1. Sr2ZnGa3Al4 [P-4m2]: DFT-r2SCAN volume per atom 21 Å³ per atom
2. CoNi2Rh [Pmm2]: DFT-r2SCAN volume per atom 12 Å³ per atom